{"compound": "isolated neutral C–V atom pair", "system": "lowest-lying state found, unrestricted orbitals", "method": "scalar-relativistic r²SCAN", "⟨S²⟩ at 1.4 Å": 1.01}
{"compound": "isolated neutral Ge–Kr atom pair", "system": "lowest-lying state found, unrestricted orbitals", "method": "scalar-relativistic r²SCAN", "⟨S²⟩ at 2 Å": 2.01, "⟨S²⟩ at 2.2 Å": 2.01, "⟨S²⟩ at 2.4 Å": 2.01, "⟨S²⟩ at 2.6 Å": 2.01, "⟨S²⟩ at 2.8 Å": 2.01}
{"compound": "isolated neutral Ca–Mo atom pair", "system": "lowest-lying state found, unrestricted orbitals", "method": "scalar-relativistic r²SCAN", "⟨S²⟩ at 0.25 Å": 2.37, "⟨S²⟩ at 0.3 Å": 6.01, "⟨S²⟩ at 0.35 Å": 6.01, "⟨S²⟩ at 0.4 Å": 2.02, "⟨S²⟩ at 0.45 Å": 0.00, "⟨S²⟩ at 0.5 Å": 0.00}
{"compound": "isolated neutral Tc–Ta atom pair", "system": "lowest-lying state found, unrestricted orbitals", "method": "scalar-relativistic r²SCAN", "⟨S²⟩ at 0.35 Å": 0.00, "⟨S²⟩ at 0.4 Å": 2.01, "⟨S²⟩ at 0.45 Å": 2.01, "⟨S²⟩ at 0.5 Å": 2.01, "⟨S²⟩ at 0.6 Å": 2.00, "⟨S²⟩ at 0.7 Å": 2.00}
{"compound": "isolated neutral K–In atom pair", "system": "lowest-lying state found, unrestricted orbitals", "method": "scalar-relativistic r²SCAN", "⟨S²⟩ at 1.2 Å": 2.01, "⟨S²⟩ at 1.3 Å": 2.01, "⟨S²⟩ at 1.4 Å": 2.01, "⟨S²⟩ at 1.5 Å": 2.01, "⟨S²⟩ at 1.6 Å": 2.01, "⟨S²⟩ at 1.8 Å": 2.01}
{"compound": "isolated neutral Ni–Rh atom pair", "system": "lowest-lying state found, unrestricted orbitals", "method": "scalar-relativistic r²SCAN", "⟨S²⟩ at 0.3 Å": 0.76, "⟨S²⟩ at 0.35 Å": 0.76, "⟨S²⟩ at 0.4 Å": 0.76, "⟨S²⟩ at 0.45 Å": 0.76, "⟨S²⟩ at 0.5 Å": 0.76, "⟨S²⟩ at 0.6 Å": 3.76}
{"compound": "an isolated pair of neutral P and Te atoms", "system": "lowest electronic state found, spin-unrestricted", "method": "scalar-relativistic r²SCAN", "⟨S²⟩ at 1.2 Å": 0.76, "⟨S²⟩ at 1.3 Å": 0.76, "⟨S²⟩ at 1.4 Å": 0.76, "⟨S²⟩ at 1.5 Å": 0.76, "⟨S²⟩ at 1.6 Å": 0.76, "⟨S²⟩ at 1.8 Å": 0.76}
{"compound": "isolated neutral Cl–Ca atom pair", "system": "lowest-lying state found, unrestricted orbitals", "method": "scalar-relativistic r²SCAN", "⟨S²⟩ at 0.15 Å": 1.05, "⟨S²⟩ at 0.2 Å": 8.75, "⟨S²⟩ at 0.25 Å": 0.97, "⟨S²⟩ at 0.3 Å": 3.75, "⟨S²⟩ at 0.35 Å": 3.75, "⟨S²⟩ at 0.4 Å": 0.77}
{"compound": "isolated neutral C–Hf atom pair", "system": "lowest-lying state found, unrestricted orbitals", "method": "scalar-relativistic r²SCAN", "⟨S²⟩ at 1.1 Å": 2.00, "⟨S²⟩ at 1.2 Å": 0.68, "⟨S²⟩ at 1.3 Å": 2.01, "⟨S²⟩ at 1.4 Å": 2.01, "⟨S²⟩ at 1.5 Å": 2.01, "⟨S²⟩ at 1.6 Å": 2.01}
{"compound": "isolated neutral Pd–Cd atom pair", "system": "lowest-lying state found, unrestricted orbitals", "method": "scalar-relativistic r²SCAN", "⟨S²⟩ at 1.4 Å": 0.00, "⟨S²⟩ at 1.5 Å": 0.00, "⟨S²⟩ at 1.6 Å": 0.00, "⟨S²⟩ at 1.8 Å": 0.00, "⟨S²⟩ at 2 Å": 0.00, "⟨S²⟩ at 2.2 Å": 0.00}
{"compound": "isolated neutral He–O atom pair", "system": "lowest-lying state found, unrestricted orbitals", "method": "scalar-relativistic r²SCAN", "⟨S²⟩ at 0.6 Å": 0.00, "⟨S²⟩ at 0.7 Å": 0.00, "⟨S²⟩ at 0.8 Å": 0.00, "⟨S²⟩ at 0.9 Å": 0.00, "⟨S²⟩ at 1 Å": 0.00, "⟨S²⟩ at 1.1 Å": 0.00}
{"compound": "isolated neutral Na–Ru atom pair", "system": "lowest-lying state found, unrestricted orbitals", "method": "scalar-relativistic r²SCAN", "⟨S²⟩ at 1.8 Å": 3.84, "⟨S²⟩ at 2 Å": 3.84, "⟨S²⟩ at 2.2 Å": 3.84, "⟨S²⟩ at 2.4 Å": 3.85}
{"compound": "isolated neutral C–Lu atom pair", "system": "lowest-lying state found, unrestricted orbitals", "method": "scalar-relativistic r²SCAN", "⟨S²⟩ at 0.5 Å": 0.75, "⟨S²⟩ at 0.6 Å": 0.75, "⟨S²⟩ at 0.7 Å": 0.76, "⟨S²⟩ at 0.8 Å": 0.76, "⟨S²⟩ at 0.9 Å": 0.76, "⟨S²⟩ at 1 Å": 0.75}
{"compound": "isolated neutral V–Ga atom pair", "system": "lowest-lying state found, unrestricted orbitals", "method": "scalar-relativistic r²SCAN", "⟨S²⟩ at 1.2 Å": 2.14, "⟨S²⟩ at 1.3 Å": 2.16, "⟨S²⟩ at 1.4 Å": 2.08, "⟨S²⟩ at 1.5 Å": 2.12, "⟨S²⟩ at 1.6 Å": 12, "⟨S²⟩ at 1.8 Å": 12}
{"compound": "an isolated pair of neutral B and Pd atoms", "system": "lowest electronic state found, spin-unrestricted", "method": "scalar-relativistic r²SCAN", "⟨S²⟩ at 1.5 Å": 0.76}
{"compound": "isolated neutral Rb–Sr atom pair", "system": "lowest-lying state found, unrestricted orbitals", "method": "scalar-relativistic r²SCAN", "⟨S²⟩ at 0.7 Å": 0.75, "⟨S²⟩ at 0.8 Å": 0.75, "⟨S²⟩ at 0.9 Å": 0.75, "⟨S²⟩ at 1 Å": 0.75, "⟨S²⟩ at 1.1 Å": 0.76, "⟨S²⟩ at 1.2 Å": 3.81}